CaCr2O7 (calcium dichromate) [P21] by DFT-r2SCAN (remark: signs depend on the cell's orientation) → piezoelectric stress coefficient e14 0.01 C m⁻², piezoelectric stress coefficient e16 -0.04 C m⁻², piezoelectric stress coefficient e21 -0.12 C m⁻², piezoelectric stress coefficient e22 -0.04 C m⁻², piezoelectric stress coefficient e23 -0.19 C m⁻², piezoelectric stress coefficient e25 -0.01 C m⁻²
Tb3WO6(BO3) [P63] by DFT-r2SCAN (remark: signs depend on the cell's orientation) → piezoelectric stress coefficient e14 -0.23 C m⁻², piezoelectric stress coefficient e15 0.62 C m⁻², piezoelectric stress coefficient e31 0.32 C m⁻², piezoelectric stress coefficient e33 0.44 C m⁻²
Mg2ZnS3 [Cc] by DFT-r2SCAN (remark: signs depend on the cell's orientation) → piezoelectric stress coefficient e31 0.15 C m⁻², piezoelectric stress coefficient e32 0.16 C m⁻², piezoelectric stress coefficient e33 -0.30 C m⁻², piezoelectric stress coefficient e35 -0.01 C m⁻²
SnNbMoO6 [P42nm] by r2SCAN+U and HSE06 (remark: signs depend on the cell's orientation) → piezoelectric stress coefficient e15 0.47 C m⁻², piezoelectric stress coefficient e31 0.48 C m⁻², piezoelectric stress coefficient e33 0.02 C m⁻²
TlV5S8 [Cm] by r2SCAN and HSE06 (remark: signs depend on the cell's orientation) → piezoelectric stress coefficient e11 0.16 C m⁻², piezoelectric stress coefficient e12 0.12 C m⁻², piezoelectric stress coefficient e13 -0.12 C m⁻², piezoelectric stress coefficient e15 -0.03 C m⁻², piezoelectric stress coefficient e24 -0.17 C m⁻², piezoelectric stress coefficient e26 0.19 C m⁻²
SrZrSi2O7 [C2] by DFT-r2SCAN (remark: signs depend on the cell's orientation) → piezoelectric stress coefficient e14 0.47 C m⁻², piezoelectric stress coefficient e16 0.55 C m⁻², piezoelectric stress coefficient e21 -0.01 C m⁻², piezoelectric stress coefficient e22 -0.18 C m⁻², piezoelectric stress coefficient e23 -0.29 C m⁻², piezoelectric stress coefficient e25 0.02 C m⁻²
CaFe4(PO4)4 [P1] by r2SCAN+U and HSE06 (remark: signs depend on the cell's orientation) → piezoelectric stress coefficient e31 -0.06 C m⁻², piezoelectric stress coefficient e32 -0.06 C m⁻², piezoelectric stress coefficient e33 -0.10 C m⁻², piezoelectric stress coefficient e34 0.05 C m⁻², piezoelectric stress coefficient e35 0.02 C m⁻², piezoelectric stress coefficient e36 -0.06 C m⁻²
CaZnOS [P63mc] by DFT-r2SCAN (remark: signs depend on the cell's orientation) → piezoelectric stress coefficient e15 0.54 C m⁻², piezoelectric stress coefficient e31 0.67 C m⁻², piezoelectric stress coefficient e33 -0.40 C m⁻²
Mn2(PO4)Cl [Pna21] by r2SCAN+U and HSE06 (remark: signs depend on the cell's orientation) → piezoelectric stress coefficient e15 -0.21 C m⁻², piezoelectric stress coefficient e24 -0.42 C m⁻², piezoelectric stress coefficient e31 -0.44 C m⁻², piezoelectric stress coefficient e32 -0.31 C m⁻², piezoelectric stress coefficient e33 0.32 C m⁻²
AgMgAsO4 [I-4] by DFT-r2SCAN (remark: signs depend on the cell's orientation) → piezoelectric stress coefficient e14 -0.17 C m⁻², piezoelectric stress coefficient e15 -0.04 C m⁻², piezoelectric stress coefficient e31 -0.01 C m⁻², piezoelectric stress coefficient e36 -0.30 C m⁻²
Ag3VS4 [P-43m] by r2SCAN+rVV10 and r2SCAN (remark: signs depend on the cell's orientation) → piezoelectric stress coefficient e14 -0.06 C m⁻²
Ga4B6O15 [R3] by DFT-r2SCAN (remark: signs depend on the cell's orientation) → piezoelectric stress coefficient e11 0.00 C m⁻², piezoelectric stress coefficient e14 0.02 C m⁻², piezoelectric stress coefficient e15 -0.06 C m⁻², piezoelectric stress coefficient e22 -0.18 C m⁻², piezoelectric stress coefficient e31 -0.05 C m⁻², piezoelectric stress coefficient e33 -0.01 C m⁻²
LaCoIrO6 [P312] by r2SCAN+U and HSE06 (remark: signs depend on the cell's orientation) → piezoelectric stress coefficient e14 -0.47 C m⁻², piezoelectric stress coefficient e22 -0.08 C m⁻²
MnTa3(PO4)6 [P1] by r2SCAN+U and HSE06 (remark: signs depend on the cell's orientation) → piezoelectric stress coefficient e31 0.09 C m⁻², piezoelectric stress coefficient e32 0.06 C m⁻², piezoelectric stress coefficient e33 -0.01 C m⁻², piezoelectric stress coefficient e34 -0.02 C m⁻², piezoelectric stress coefficient e35 0.05 C m⁻², piezoelectric stress coefficient e36 -0.01 C m⁻²
MnP2S6 [C2] by r2SCAN+rVV10 and HSE06 (remark: signs depend on the cell's orientation) → piezoelectric stress coefficient e34 0.01 C m⁻², piezoelectric stress coefficient e36 0.01 C m⁻²
CaFeSn(PO4)3 [R3c] by r2SCAN+U and HSE06 (remark: signs depend on the cell's orientation) → piezoelectric stress coefficient e15 0.07 C m⁻², piezoelectric stress coefficient e22 -0.01 C m⁻², piezoelectric stress coefficient e31 0.24 C m⁻², piezoelectric stress coefficient e33 0.28 C m⁻²
Mo2TeSe3 [P3m1] by r2SCAN+rVV10 and r2SCAN (remark: signs depend on the cell's orientation) → piezoelectric stress coefficient e15 -0.03 C m⁻², piezoelectric stress coefficient e22 0.04 C m⁻², piezoelectric stress coefficient e31 -0.02 C m⁻², piezoelectric stress coefficient e33 -0.16 C m⁻²
Mn2FeGaO6 [P1] by r2SCAN+U and HSE06 (remark: signs depend on the cell's orientation) → piezoelectric stress coefficient e21 0.45 C m⁻², piezoelectric stress coefficient e22 0.00 C m⁻², piezoelectric stress coefficient e23 0.32 C m⁻², piezoelectric stress coefficient e24 -0.97 C m⁻², piezoelectric stress coefficient e25 0.01 C m⁻², piezoelectric stress coefficient e26 0.01 C m⁻²
Al4Sb3As [P-43m] by r2SCAN+rVV10 and r2SCAN (remark: signs depend on the cell's orientation) → piezoelectric stress coefficient e14 0.09 C m⁻²
Sr2V3O9 [Cc] by r2SCAN+U and HSE06 (remark: signs depend on the cell's orientation) → piezoelectric stress coefficient e11 -0.11 C m⁻², piezoelectric stress coefficient e12 -0.08 C m⁻², piezoelectric stress coefficient e13 -0.26 C m⁻², piezoelectric stress coefficient e15 -0.24 C m⁻², piezoelectric stress coefficient e24 -0.01 C m⁻², piezoelectric stress coefficient e26 0.02 C m⁻²
Hg3AsS4Br [P63mc] by DFT-r2SCAN (remark: signs depend on the cell's orientation) → piezoelectric stress coefficient e15 -0.02 C m⁻², piezoelectric stress coefficient e31 0.05 C m⁻², piezoelectric stress coefficient e33 0.24 C m⁻²
GaAl2N3 [Cm] by DFT-r2SCAN (remark: signs depend on the cell's orientation) → piezoelectric stress coefficient e11 0.57 C m⁻², piezoelectric stress coefficient e12 -0.45 C m⁻², piezoelectric stress coefficient e13 -0.01 C m⁻², piezoelectric stress coefficient e15 -0.71 C m⁻², piezoelectric stress coefficient e24 0.18 C m⁻², piezoelectric stress coefficient e26 -0.26 C m⁻²
ZnGaAlTe2Se2 [P1] by r2SCAN+rVV10 and r2SCAN (remark: signs depend on the cell's orientation) → piezoelectric stress coefficient e21 0.01 C m⁻², piezoelectric stress coefficient e22 0.02 C m⁻², piezoelectric stress coefficient e23 0.03 C m⁻², piezoelectric stress coefficient e24 -0.02 C m⁻², piezoelectric stress coefficient e25 -0.06 C m⁻², piezoelectric stress coefficient e26 0.02 C m⁻²
B2SeS2 [I41md] by DFT-r2SCAN (remark: signs depend on the cell's orientation) → piezoelectric stress coefficient e15 0.08 C m⁻², piezoelectric stress coefficient e31 -0.02 C m⁻², piezoelectric stress coefficient e33 -0.25 C m⁻²